Computed values

[r2SCAN+rVV10] bare (111)-oriented iridium surface, surface Ir atom (bonded to 9 Ir, and to N of the adsorbate; 0.1 Å above the adsorbate-free surface's top heavy atom; one of 2 alike) beside the adsorbed product of the step SiMe3* → SiMe2* + Me* (earlier: SiMe3(NMe2) dissociates at its bond to NMe2), coverage = 0.98/nm2 (remark: the product may have lower forms): min. Ir-Ir bond distance = 2.64 Å, longest Ir-Ir bond distance = 2.77 Å, length of the Ir-N bond to the adsorbed species = 2.15 Å